[r²SCAN+rVV10] CaSnS2F [No. 129]: reflectance at a wavelength of 450 nm = 15 %, reflectance at a wavelength of 550 nm = 16 %, reflectance at a wavelength of 633 nm = 14 %, reflectance at a wavelength of 650 nm = 16 %
[DFT-r2SCAN] GaRh5S8 [No. 216]: reflectance at a wavelength of 450 nm = 41 %, reflectance at a wavelength of 550 nm = 41 %, reflectance at a wavelength of 633 nm = 46 %, reflectance at a wavelength of 650 nm = 46 %
[DFT-r2SCAN] ordered YIn0.25Al0.75 [No. 123]: reflectance at a wavelength of 450 nm = 60 %, reflectance at a wavelength of 550 nm = 62 %, reflectance at a wavelength of 633 nm = 61 %, reflectance at a wavelength of 650 nm = 61 %
[DFT-r2SCAN] CaAu2 [No. 194]: reflectance at a wavelength of 450 nm = 53 %, reflectance at a wavelength of 550 nm = 53 %, reflectance at a wavelength of 633 nm = 48 %, reflectance at a wavelength of 650 nm = 47 %
[DFT-r2SCAN] NbZnAl [No. 38]: reflectance at a wavelength of 450 nm = 51 %, reflectance at a wavelength of 550 nm = 56 %, reflectance at a wavelength of 633 nm = 55 %, reflectance at a wavelength of 650 nm = 55 %
[DFT-r2SCAN] Hf6Rh5Ir [No. 71]: reflectance at a wavelength of 450 nm = 32 %, reflectance at a wavelength of 550 nm = 33 %, reflectance at a wavelength of 633 nm = 58 %, reflectance at a wavelength of 650 nm = 61 %
[DFT-r2SCAN] ScHfGa3 [No. 63]: reflectance at a wavelength of 450 nm = 50 %, reflectance at a wavelength of 550 nm = 49 %, reflectance at a wavelength of 633 nm = 51 %, reflectance at a wavelength of 650 nm = 52 %
[DFT-r2SCAN] Sc4Ru7Ge6 [Im-3m]: reflectance at a wavelength of 450 nm = 51 %, reflectance at a wavelength of 550 nm = 53 %, reflectance at a wavelength of 633 nm = 52 %, reflectance at a wavelength of 650 nm = 53 %
[DFT-r2SCAN] ZrPdPt2 [No. 123]: reflectance at a wavelength of 450 nm = 63 %, reflectance at a wavelength of 550 nm = 61 %, reflectance at a wavelength of 633 nm = 62 %, reflectance at a wavelength of 650 nm = 62 %
[DFT-r2SCAN] Ni2IrSn [No. 123]: reflectance at a wavelength of 450 nm = 60 %, reflectance at a wavelength of 550 nm = 61 %, reflectance at a wavelength of 633 nm = 61 %, reflectance at a wavelength of 650 nm = 61 %
[DFT-r2SCAN] BaAg2Zn3 [No. 12]: reflectance at a wavelength of 450 nm = 61 %, reflectance at a wavelength of 550 nm = 68 %, reflectance at a wavelength of 633 nm = 71 %, reflectance at a wavelength of 650 nm = 71 %
[DFT-r2SCAN] YZrRu4 [No. 216]: reflectance at a wavelength of 450 nm = 73 %, reflectance at a wavelength of 550 nm = 78 %, reflectance at a wavelength of 633 nm = 74 %, reflectance at a wavelength of 650 nm = 73 %
[DFT-r2SCAN] CaPd4Sn12 [Im-3]: reflectance at a wavelength of 450 nm = 65 %, reflectance at a wavelength of 550 nm = 68 %, reflectance at a wavelength of 633 nm = 66 %, reflectance at a wavelength of 650 nm = 64 %
[DFT-r2SCAN] Sr3MgGa [No. 63]: reflectance at a wavelength of 450 nm = 58 %, reflectance at a wavelength of 550 nm = 53 %, reflectance at a wavelength of 633 nm = 63 %, reflectance at a wavelength of 650 nm = 65 %
[DFT-r2SCAN] Zr2TiAgC [No. 123]: reflectance at a wavelength of 450 nm = 50 %, reflectance at a wavelength of 550 nm = 49 %, reflectance at a wavelength of 633 nm = 45 %, reflectance at a wavelength of 650 nm = 45 %
[DFT-r2SCAN] Zr5Sb [No. 12]: reflectance at a wavelength of 450 nm = 53 %, reflectance at a wavelength of 550 nm = 52 %, reflectance at a wavelength of 633 nm = 57 %, reflectance at a wavelength of 650 nm = 58 %